DFT results

CaCo$_{2}$As$_{2}$ (calcium cobalt arsenide) [I4/mmm], neutral Ca-site vacancy (V$_\text{Ca}$), 25-atom cell, chemical potentials of the pure elements by r2SCAN (remark: doubtful: it includes the strain energy of another functional's geometry) => ΔE$_{f}$ 3.19 eV
ScNbO4 [Pmc21], neutral O vacancy (site 4 of 4), 24-atom cell, from the pure elements by MACE-MPA-0 (machine-learned potential) => ΔE$_{f}$ 4.42 eV
Hf$_{4}$CN$_{3}$ [Cmmm], neutral C-site vacancy (V$_\text{C}$), 32-atom cell, chemical potentials of the pure elements by PBEsol => ΔE$_{f}$ 2.15 eV
HfSn$_{3}$O$_{8}$ (hafnium tin oxide) [P2/m], neutral interstitial Li (Li$_\text{i}$), 24-atom cell, chemical potentials of the pure elements by MACE-MPA-0 (machine-learned potential) => ΔE$_{f}$ -1.40 eV
NbHfTe$_{4}$ (niobium hafnium telluride) [P$\bar{6}$m2], neutral interstitial Cu (Cu$_\text{i}$), 24-atom cell, chemical potentials of the pure elements by MACE-MPA-0 (machine-learned potential) (remark: doubtful: it includes the strain energy of another functional's geometry) => ΔE$_{f}$ 0.27 eV
pyrochlore In$_{2}$Mn$_{2}$O$_{7}$, neutral antisite Mn on the In sublattice (Mn$_\text{In}$), 44-atom cell, chemical potentials of the pure elements by PBEsol (remark: doubtful) => ΔE$_{f}$ 0.76 eV
V$_{3}$Co$_{2}$NiSi$_{3}$ (vanadium cobalt nickel silicide) [P3m1], neutral Si-site vacancy (v$_\text{Si}$) (next to 4 Co), 36-atom cell, chemical potentials of the pure elements by PBE => ΔE$_{f}$ 3.07 eV
MoSSe [P$\bar{6}$m2], neutral Mo-site vacancy (V$_\text{Mo}$) (next to 6 Se), 24-atom cell, chemical potentials of the pure elements by LDA (remark: doubtful: it includes the strain energy of another functional's geometry) => ΔE$_{f}$ 5.28 eV
WMoSe$_{4}$ (tungsten molybdenum selenide) [P$\bar{6}$m2], neutral antisite Mo on the W sublattice (Mo$_\text{W}$), 24-atom cell, chemical potentials of the pure elements by PBE+D3(BJ) => ΔE$_{f}$ -0.39 eV
SnGeSi$_{6}$ [P$\bar{4}$2m], neutral Ge-site vacancy (V$_\text{Ge}$), 32-atom cell, chemical potentials of the pure elements by PBEsol => ΔE$_{f}$ 2.48 eV
W$_{2}$MoCrN$_{4}$ (tungsten molybdenum chromium nitride) [P$\bar{3}$m1], neutral W-site vacancy (V$_\text{W}$), 32-atom cell, chemical potentials of the pure elements by r2SCAN+rVV10 (remark: doubtful: it includes the strain energy of another functional's geometry) => ΔE$_{f}$ -1.05 eV
Pt$_{4}$SiGe$_{3}$ [Pm], neutral Pt-site vacancy (V$_\text{Pt}$) (site 1 of 4), 32-atom cell, chemical potentials of the pure elements by PBE (remark: doubtful: it includes the strain energy of another functional's geometry) => ΔE$_{f}$ 0.72 eV
WMoS$_{2}$Se$_{2}$ [P$\bar{6}$m2], neutral Se-site vacancy (V$_\text{Se}$), 24-atom cell, chemical potentials of the pure elements by rev-vdW-DF2 => ΔE$_{f}$ 2.72 eV
Sn$_{2}$Mo$_{2}$S$_{7}$Se [Pm], neutral antisite Se on the Mo sublattice (Se$_\text{Mo}$) (next to 6 S), 24-atom cell, chemical potentials of the pure elements by vdW-DF-cx (remark: doubtful: it includes the strain energy of another functional's geometry) => ΔE$_{f}$ 3.94 eV
LaB$_{6}$ (lanthanum boride) [Pm$\bar{3}$m], neutral B self-interstitial (B$_\text{i}$), supercell size: 28 atoms, chemical potential limit: La-rich by r2SCAN+rVV10 (remark: doubtful: it includes the strain energy of another functional's geometry) => ΔE$_{f}$ 5.06 eV
Pb$_{5}$SnS$_{4}$Se$_{2}$ [P$\bar{1}$], neutral S-site vacancy (V$_\text{S}$) (next to 4 Pb and 2 Sn), 24-atom cell, chemical potentials of the pure elements by PBE => ΔE$_{f}$ 1.96 eV
tetragonal PbTiO3 [P4mm], neutral Ti interstitial, 30-atom cell, from the pure elements by PBE (remark: doubtful: it includes the strain energy of another functional's geometry) => ΔE$_{f}$ 2.22 eV
CSi5 [P-6m2], neutral C vacancy, 36-atom cell, C-rich by PET-OMat-S (machine-learned potential) (remark: doubtful: a label or description may not fit the structure that was computed) => ΔE$_{f}$ -0.57 eV
B1 ZrN, neutral N self-interstitial (N$_\text{i}$), supercell size: 32 atoms, chemical potential limit: N-rich by PBEsol => ΔE$_{f}$ 2.99 eV
LaPd2As2 [I4/mmm], neutral Pd-on-La antisite, 25-atom cell, from the pure elements by r2SCAN+rVV10 (remark: doubtful: it includes the strain energy of another functional's geometry) => ΔE$_{f}$ 4.58 eV
In$_{2}$GaAlO$_{6}$ (indium gallium aluminum oxide) [Cm], neutral antisite Al on the In sublattice (Al$_\text{In}$) (4-fold site), 30-atom cell, chemical potentials of the pure elements by LDA (remark: doubtful: it includes the strain energy of another functional's geometry) => ΔE$_{f}$ -4.12 eV
In2GaAl2As5 [Cm], neutral Ga-on-Al antisite (site 2 of 2), 30-atom cell, from the pure elements by optB88-vdW (remark: doubtful: it includes the strain energy of another functional's geometry) => ΔE$_{f}$ 0.56 eV
intermetallic WAl$_{5}$ [P6$_{3}$22], neutral W-site vacancy (V$_\text{W}$), supercell size: 48 atoms, chemical potential limit: W-rich by PBEsol (remark: doubtful: it includes the strain energy of another functional's geometry) => ΔE$_{f}$ 2.66 eV
Ga$_{3}$AlP$_{2}$As$_{2}$ [P3m1], neutral Al self-interstitial (Al$_\text{i}$), 32-atom cell, chemical potentials of the pure elements by PBE+D3 (remark: doubtful: it includes the strain energy of another functional's geometry) => ΔE$_{f}$ 2.46 eV
Cs2AgInBr6 [I4/mmm], neutral H interstitial, 30-atom cell, from the pure elements by PBE => ΔE$_{f}$ 0.89 eV
Pt3TeSSe4 [No. 8], neutral point defect Te(Se) (site 4 of 4), 27 atoms per supercell, pure elements as reference by rev-vdW-DF2 => ΔE$_{f}$ 0.32 eV
GeSi$_{3}$O$_{8}$ [Cmmm], neutral O self-interstitial (O$_\text{i}$), 24-atom cell, chemical potentials of the pure elements by rSCAN (remark: doubtful: it includes the strain energy of another functional's geometry) => ΔE$_{f}$ 4.20 eV
GeSiS$_{4}$ [I$\bar{4}$], neutral Si self-interstitial (Si$_\text{i}$), 30-atom cell, chemical potentials of the pure elements by PET-MAD-S 1.6 (machine-learned potential) => ΔE$_{f}$ 2.46 eV
GeSe, neutral Se vacancy in a sheet, 36-atom cell, Se-rich by PBEsol => ΔE$_{f}$ 2.00 eV
Li$_{6}$ZnCl$_{8}$ (lithium zinc chloride) [Fm$\bar{3}$m], neutral antisite Zn on the Li sublattice (Zn$_\text{Li}$), 30-atom cell, chemical potentials of the pure elements by SevenNet-0 (machine-learned potential) => ΔE$_{f}$ 2.24 eV
TiP [P63/mmc], neutral P vacancy (site 2 of 2), 32-atom cell, P-rich by PBEsol => ΔE$_{f}$ 3.71 eV
Hf3TiC4 [Cmmm], neutral Hf vacancy (site 1 of 2), 32-atom cell, from the pure elements by PBE => ΔE$_{f}$ 9.20 eV